Calculated properties

- CsBeAs (P-6m2): PET-MAD-S 1.6 (machine-learned potential) E$_{form}$ -0.5 eV atom⁻¹
- Mg$_6$ZrTe$_8$ (Fm$\bar{3}$m): PET-OMAD-S+D3(BJ) (machine-learned potential) minimum optical phonon frequency ω$_{min}$ at the Γ point (imaginary modes negative) -28.30 cm⁻¹